compound; space group; case; theory; remark; result
ScBi2SbSe6; Cm; sheet, 2 layers; HISS; -; theoretical band gap 1.09 eV
KLuO2; R-3m; neutral Lu vacancy, 28-atom cell, from the pure elements; LDA; doubtful: it includes the strain energy of another functional's geometry; formation energy E_f 12.81 eV